First-principles data

1. low-density a-InGaZnO4 (ρ = 5.24 g/cm³), Zn atom (bonded to 4 O; 3.49 Å from the defect) at an O vacancy holding one H (charge -1; as H on metal; the missing O was bonded to 1 Ga and 2 Zn; nearest metals Zn at 1.3 Å, Zn at 1.6 Å, Ga at 1.7 Å, In at 3.1 Å and Zn at 3.5 Å): r2SCAN meta-GGA (remark: such values missed their lab check; a learned potential made the glass; metals trap two of the electrons, and in HSE06 such forms are almost never as stable as charge +1) quadrupole coupling C_Q of ⁶⁷Zn -16.7 MHz, field-gradient asymmetry η 0.50